Calculated properties

Formula	Symmetry	Theory	Remark	Formation enthalpy [eV atom⁻¹]
trigonal Ag<sub>2</sub>ZrF<sub>6</sub>	No. 162	MS0	-	-2.5
monoclinic Al<sub>4</sub>BNPAs<sub>3</sub>	No. 8	DFT (r2SCAN)	-	-0.3
AgZn2AlS4	I-42m	r2SCAN+D4	-	-1.0
hexagonal Ti<sub>5</sub>CN<sub>4</sub>	No. 187	rev-vdW-DF2	doubtful: it includes the strain energy of another functional's geometry	-1.3
orthorhombic ordered KCaI<sub>0.5</sub>Br<sub>2.5</sub>	No. 38	DFT (PBEsol)	-	-2.0
orthorhombic ordered YSb<sub>0.2</sub>As<sub>0.8</sub>	No. 71	MS-PBEl	-	-1.5
rhombohedral Be<sub>3</sub>Cd<sub>5</sub>S<sub>8</sub>	No. 160	DFT (PBEsol)	-	-0.7
HfZrS2Te2	Cm	HSE06+D3(BJ)	-	-1.4
LiScS2	P-3m1	DFT (PBEsol)	-	-1.8
orthorhombic WRu	No. 51	BLYP	doubtful: it includes the strain energy of another functional's geometry	0.1
monoclinic LaTaO<sub>4</sub>	No. 12	r2SCAN+D3(BJ)-ATM	-	-3.4
trigonal RbAlAsH	No. 156	optPBE-vdW	-	-0.5
orthorhombic LuScGe<sub>2</sub>	No. 38	AM05	-	-0.9
tetragonal CGe<sub>2</sub>Pb<sub>4</sub>Si	No. 121	PET-MAD-S 1.6 (machine-learned potential)	-	0.6
monoclinic HfZrNiS<sub>4</sub>	No. 8	DFT (PBEsol)	-	-1.4
YSH	P-6m2	hybrid DFT (HSE06)	doubtful: it includes the strain energy of another functional's geometry	-1.7
tetragonal ordered Zn<sub>0.2</sub>Hg<sub>0.8</sub>Se<sub>0.4</sub>Te<sub>0.6</sub>	No. 119	r2SCAN+rVV10+SOC	-	-0.3
rhombohedral Sc<sub>2</sub>AsTe	No. 160	SevenNet-0 (machine-learned potential)	-	-1.3
rhombohedral Sc<sub>2</sub>Ag<sub>2</sub>C	No. 166	DFT (PBEsol)	-	-0.3
rhombohedral ZrNb<sub>2</sub>C<sub>2</sub>	No. 166	MACE-MPA-0 (machine-learned potential)	-	-0.7
InB2AsSb2	P3m1	BEEF-vdW	-	0.3
monoclinic Ra<sub>4</sub>S<sub>3</sub>O	No. 12	hybrid DFT (HSE06)	-	-2.0
cubic Ti<sub>3</sub>Te	No. 221	MS0	-	-0.4
Nb3Rh	Fm-3m	BEEF-vdW	-	-0.2